According to EAM (force field), Co3Fe2Al [P-3m1, trigonal] has a mean atomic volume of 12 Å^3/atom.

At the vdW-DF-C09 level, Tl2Ba [P6_3/mmc, hexagonal] (remark: doubtful) shows a DOS near EF (about ±0.2 eV) of 0.178 states/eV per atom.

According to PBE+D3(BJ), MoNbS2Se2 [Pm, monoclinic] has a ΔHf of -0.9 eV atom⁻¹.

At the PET-MAD-S 1.6 (machine-learned potential) level, the (100) surface of BaSrBi [I4/mmm] (10.2 Å film) shows a specific surface energy of 0.4 J/m^2.

At the r2SCAN+D3(BJ) level, a nanosheet of Sn2SeS3 [P-3m1, trigonal] (N = 2 layers) shows an orientationally averaged effective hole mass (harmonic average) of 0.486 m0.

At the DFT-PBE level, a neutral Sn self-interstitial in SiSn [P3m1, trigonal] (cell size N_atoms = 36) shows a displacement d_max of the most displaced host atom of 3.547 Å.

According to rev-vdW-DF2, a nanosheet of thallium(I) oxide (Tl2O) [R-3m, rhombohedral] (N = 2 layers) has an orientationally averaged effective hole mass (harmonic average) of 0.248 m0.

At the DFT (r2SCAN) level, SnKAs (10-10) [P6_3mc, hexagonal] (3.6 Å thick film) shows an IP of 4.4 eV.

According to DFT-PBEsol, SnZrO4 [Pmma, orthorhombic] has an average high-frequency dielectric constant of 3.137 and an orientationally averaged refractive index in the long-wavelength limit of 1.771.

At the DFT (r2SCAN) level, a neutral In vacancy in InGaP2 [P3m1] (36-atom cell) shows an avg. 1NN radial relaxation around the defect (+ outward, − inward) of -0.272 Å and a displacement d_max of the most displaced host atom of 0.337 Å.

According to DFT (LDA), a sheet of Mo4Se7S [R3m] (1 layer) (remark: doubtful: it includes the strain energy of another functional's geometry) has a ΔHf of -0.7 eV atom⁻¹.

According to PBE0, TiMg2GeO6 [R3, rhombohedral] has a computed energy band gap of 5.8 eV.